Simulation summary

amorphous Al2O3 with 7.2 OH per nm², surface O atom (bonded to 3 Al, and to Zr of the adsorbate; 1.8 Å below the adsorbate-free surface's top heavy atom) beside intact adsorbed ZrCl4, coverage 0.90 per nm² by r2SCAN+rVV10 (remark: one small patch, and a learned potential made the glass; the surface is metastable, as it has a lower form; a bond of the surface opens) => shortest bond length O-Al 1.85 Å, longest bond length O-Al 1.96 Å, bond length O-Zr (to the adsorbate) 2.38 Å